First-principles data

1. amorphous indium-zinc oxide (2:1 In:Zn), O atom (neighbours Zn at 1.92 Å (which has 4 O), Zn at 1.97 Å (4 O), Zn at 2.03 Å (4 O), In at 2.22 Å (6 O); 2.7 Å from the defect) at an O vacancy holding two H (charge 0; as two H on metals; the missing O was bonded to 2 In and 2 Zn; nearest metals In at 2.1 Å, Zn at 2.2 Å, Zn at 2.3 Å, In at 2.3 Å and Zn at 3.3 Å): HSE06 on r2SCAN geometries (remark: such values missed their lab check; a learned potential made the glass) ¹⁷O QCC (C_Q) -2.88 MHz, electric-field-gradient (EFG) asymmetry η 0.31
2. a-In–Ga–Zn–O with cation ratio In:Ga:Zn = 1:3:2, O atom (bonded to 2 Ga and 2 Zn; 3.20 Å from the defect) at an O vacancy (charge +2; the missing O was bonded to 1 In, 1 Ga and 1 Zn; nearest metals Zn at 2.4 Å, In at 2.5 Å, Ga at 2.8 Å, Zn at 3.1 Å and Zn at 3.3 Å): HSE06 on r2SCAN geometries (remark: such values missed their lab check; a learned potential made the glass) ¹⁷O QCC (C_Q) 2.11 MHz
3. amorphous In-Ga-Zn oxide (In:Ga:Zn = 5:1:6), O atom (bonded to 1 In, 1 Ga and 1 Zn at 1.80 to 2.11 Å), defect-free, quenched sample 4: LAK on r2SCAN geometries (remark: such values missed their lab check; a learned potential made the glass) ¹⁷O QCC (C_Q) 3.87 MHz
4. amorphous InGaZnO4 generated with a cooling rate of 270 K/ps, O atom (bonded to 1 In, 2 Ga and 1 Zn; to 1 In, 1 Ga and 1 Zn without the defect; 2.71 Å from the defect) at an O vacancy holding two H (charge 0; as two H on metals; the missing O was bonded to 1 In, 1 Ga and 2 Zn; nearest metals Ga at 1.9 Å, Zn at 2.1 Å, Zn at 3.1 Å, In at 3.3 Å and In at 3.4 Å): DFT-r2SCAN (remark: such values missed their lab check; a learned potential made the glass; includes a lasting rearrangement of the glass) ¹⁷O QCC (C_Q) 3.10 MHz, electric-field-gradient (EFG) asymmetry η 0.81
5. amorphous In-Ga-Zn oxide (In:Ga:Zn = 2:1:1), O atom (bonded to 1 In, 1 Ga and 2 Zn; 2.70 Å from the defect) at interstitial H (charge +1; as a hydroxyl; nearest metals Zn at 2.3 Å, Ga at 2.4 Å, Zn at 2.9 Å, Zn at 3.0 Å and In at 3.0 Å): LAK on r2SCAN geometries (remark: such values missed their lab check; a learned potential made the glass; the structure isn't a minimum in HSE06) ¹⁷O QCC (C_Q) 0.91 MHz
6. a-In–Ga–Zn–O with cation ratio In:Ga:Zn = 1:4:1, O atom (bonded to 3 Ga; 3.30 Å from the defect) at an O vacancy (charge 0; the missing O was bonded to 1 In and 2 Ga; nearest metals Ga at 1.3 Å, Ga at 1.7 Å, In at 2.5 Å, Ga at 3.1 Å and Ga at 3.4 Å): DFT-r2SCAN (remark: such values missed their lab check; a learned potential made the glass) ¹⁷O QCC (C_Q) 4.17 MHz, electric-field-gradient (EFG) asymmetry η 0.46
7. amorphous In-Ga-Zn oxide (In:Ga:Zn = 4:1:1), O atom (bonded to 1 In and 2 Ga; 3.25 Å from the defect) at an O vacancy (charge +2; the missing O was bonded to 1 In, 1 Ga and 2 Zn; nearest metals In at 2.3 Å, Zn at 2.4 Å, Zn at 2.5 Å, Ga at 3.1 Å and Zn at 3.2 Å): LAK on r2SCAN geometries (remark: such values missed their lab check; a learned potential made the glass; includes a lasting rearrangement of the glass) ¹⁷O QCC (C_Q) 4.62 MHz
8. amorphous In-Ga-Zn oxide (In:Ga:Zn = 1:1:4), O atom (bonded to 1 Ga and 3 Zn; 2.87 Å from the defect) at an O vacancy holding one H (charge +1; as H on metal; the missing O was bonded to 2 Ga and 1 Zn; nearest metals Zn at 1.9 Å, Ga at 1.9 Å, Ga at 1.9 Å, Ga at 3.2 Å and Ga at 3.4 Å): LAK on r2SCAN geometries (remark: such values missed their lab check; a learned potential made the glass) ¹⁷O QCC (C_Q) -2.86 MHz
9. amorphous indium-gallium oxide (1:1 In:Ga), O atom (bonded to 1 In and 2 Ga; 3.65 Å from the defect) at an O vacancy holding one H (charge -1; as H on metal; the missing O was bonded to 4 In; nearest metals In at 2.1 Å, In at 2.3 Å, In at 2.3 Å, In at 2.6 Å and Ga at 3.1 Å): DFT-r2SCAN (remark: such values missed their lab check; a learned potential made the glass; it may ionize in a larger cell; metals trap two of the electrons, and in HSE06 such forms are almost never as stable as charge +1) ¹⁷O QCC (C_Q) 3.40 MHz, electric-field-gradient (EFG) asymmetry η 0.59
10. a-In–Ga–Zn–O with cation ratio In:Ga:Zn = 1:1:2, O atom (bonded to 2 In and 1 Zn; to 2 In and 2 Zn without the defect; 2.80 Å from the defect) at an O vacancy holding two H (charge 0; as two H on metals; the missing O was bonded to 1 In, 1 Ga and 2 Zn; nearest metals In at 1.9 Å, Zn at 2.4 Å, Zn at 2.4 Å, Ga at 2.7 Å and Zn at 3.4 Å): DFT-r2SCAN (remark: such values missed their lab check; a learned potential made the glass; includes a lasting rearrangement of the glass) ¹⁷O QCC (C_Q) 3.48 MHz, electric-field-gradient (EFG) asymmetry η 0.89
11. amorphous In-Ga-Zn oxide (In:Ga:Zn = 4:2:3), O atom (bonded to 3 In and 1 Ga; 3.83 Å from the defect) at an O vacancy holding two H (charge +2; as one H on metal and a hydroxyl; the missing O was bonded to 4 In; nearest metals In at 2.1 Å, In at 2.3 Å, In at 2.6 Å, In at 2.6 Å and In at 3.3 Å): HSE06 on r2SCAN geometries (remark: such values missed their lab check; a learned potential made the glass) ¹⁷O QCC (C_Q) -2.45 MHz
12. a-In–Ga–Zn–O with cation ratio In:Ga:Zn = 3:1:2, O atom (bonded to 2 In and 1 Ga; 3.69 Å from the defect) at an O vacancy (charge +2; the missing O was bonded to 2 In and 2 Zn; nearest metals Zn at 2.1 Å, In at 2.4 Å, In at 2.5 Å, Zn at 2.5 Å and In at 3.2 Å): LAK on r2SCAN geometries (remark: such values missed their lab check; a learned potential made the glass) ¹⁷O QCC (C_Q) 5.09 MHz
13. a-In–Ga–Zn–O with cation ratio In:Ga:Zn = 2:2:1, O atom (bonded to 2 In and 2 Ga at 1.89 to 2.47 Å), defect-free, melt-quenched sample 4: LAK on r2SCAN geometries (remark: such values missed their lab check; a learned potential made the glass) ¹⁷O QCC (C_Q) 2.87 MHz
14. a-In2O3, O atom (bonded to 4 In; to 3 In without the defect; 3.78 Å from the defect) at an O vacancy (charge +2; the missing O was bonded to 4 In; nearest metals In at 2.2 Å, In at 2.3 Å, In at 2.3 Å, In at 2.7 Å and In at 3.6 Å): DFT-r2SCAN (remark: such values missed their lab check; a learned potential made the glass; includes a lasting rearrangement of the glass) ¹⁷O QCC (C_Q) 2.22 MHz, electric-field-gradient (EFG) asymmetry η 0.80
15. amorphous indium-gallium oxide (3:1 In:Ga), O atom (bonded to 4 In; 3.55 Å from the defect) at an O vacancy (charge +2; the missing O was bonded to 3 In; nearest metals In at 2.3 Å, In at 2.5 Å, In at 2.6 Å, In at 2.6 Å and Ga at 3.5 Å): HSE06 on r2SCAN geometries (remark: such values missed their lab check; a learned potential made the glass) ¹⁷O QCC (C_Q) 2.87 MHz
16. amorphous In-Zn oxide (In:Zn = 1:3), O atom (bonded to 1 In and 3 Zn; to 1 In and 4 Zn without the defect; 3.22 Å from the defect) at an O vacancy holding one H (charge -1; as H on metal; the missing O was bonded to 1 In and 3 Zn; nearest metals Zn at 1.5 Å, Zn at 1.7 Å, Zn at 1.8 Å, Zn at 2.6 Å and Zn at 2.9 Å): HSE06 on r2SCAN geometries (remark: such values missed their lab check; a learned potential made the glass; metals trap two of the electrons, and in HSE06 such forms are almost never as stable as charge +1) ¹⁷O QCC (C_Q) -3.50 MHz
17. a-In–Ga–Zn–O with cation ratio In:Ga:Zn = 10:1:1, O atom (bonded to 2 In, 1 Ga and 1 Zn at 1.87 to 2.46 Å), defect-free, melt-quenched sample 1: HSE06 on r2SCAN geometries (remark: such values missed their lab check; a learned potential made the glass) ¹⁷O QCC (C_Q) 3.72 MHz
18. amorphous indium-gallium oxide (1:2 In:Ga), O atom (bonded to 1 In and 2 Ga; 2.75 Å from the defect) at an O vacancy (charge 0; the missing O was bonded to 2 In and 2 Ga; nearest metals Ga at 1.5 Å, In at 1.9 Å, In at 2.3 Å, Ga at 2.5 Å and Ga at 3.4 Å): HSE06 on r2SCAN geometries (remark: such values missed their lab check; a learned potential made the glass) ¹⁷O QCC (C_Q) 5.86 MHz
19. a-In–Ga–Zn–O with cation ratio In:Ga:Zn = 2:1:2, O atom (bonded to 3 In and 1 Ga; 2.82 Å from the defect) at interstitial H (charge -1; as H on metal; nearest metals Zn at 1.8 Å, In at 1.8 Å, Zn at 3.0 Å, Ga at 3.0 Å and In at 3.0 Å): LAK on r2SCAN geometries (remark: such values missed their lab check; a learned potential made the glass; usually not the lowest form at this charge; includes a lasting rearrangement of the glass) ¹⁷O QCC (C_Q) -2.47 MHz
20. a-Ga2O3, O atom (bonded to 3 Ga; 2.75 Å from the defect) at an O vacancy holding one H (charge +1; as H on metal; the missing O was bonded to 3 Ga; nearest metals Ga at 1.8 Å, Ga at 1.8 Å, Ga at 2.6 Å, Ga at 3.1 Å and Ga at 3.4 Å): DFT-r2SCAN (remark: such values missed their lab check; a learned potential made the glass) ¹⁷O QCC (C_Q) 6.49 MHz, electric-field-gradient (EFG) asymmetry η 0.54
21. amorphous In-Zn oxide (In:Zn = 1:5), O atom (bonded to 4 Zn; 3.13 Å from the defect) at an O vacancy (charge +2; the missing O was bonded to 4 Zn; nearest metals Zn at 1.9 Å, Zn at 2.0 Å, Zn at 2.1 Å, Zn at 2.5 Å and Zn at 2.9 Å): LAK on r2SCAN geometries (remark: such values missed their lab check; a learned potential made the glass) ¹⁷O QCC (C_Q) -2.01 MHz
22. a-In–Ga–Zn–O with cation ratio In:Ga:Zn = 3:1:1, O atom (bonded to 1 In and 3 Zn at 1.98 to 2.17 Å), defect-free, melt-quenched sample 4: r2SCAN with semicore states (remark: such values missed their lab check; a learned potential made the glass) ¹⁷O QCC (C_Q) 2.26 MHz
23. amorphous In-Ga-Zn oxide (In:Ga:Zn = 2:3:1), O atom (bonded to 1 In and 2 Ga at 1.82 to 2.20 Å), defect-free, quenched sample 1: LAK on r2SCAN geometries (remark: such values missed their lab check; a learned potential made the glass) ¹⁷O QCC (C_Q) 4.24 MHz